DFT results

Formula	Case	Method	Remark	Reaction energy of the ligand's uptake [eV]
F-terminated m-ZrO$_{2}$($\bar{1}$11) (18.0 F nm⁻²)	reaction Zr(OCH3)* + F* + CH3OH(g) → Zr(OCH3)2* + HF(g) at a top Zr atom (originally bonded to 6 F; already out on the surface, 6.4 Å from its lattice site), for a reconstructed variant of the surface, lateral cell area 1.33 nm²	RPBE//r²SCAN+rVV10	not checked against measurements; includes a rearrangement of the surface; the surface has many rebuilt forms, and lower ones may exist; the surface is metastable, as it has a lower form	0.56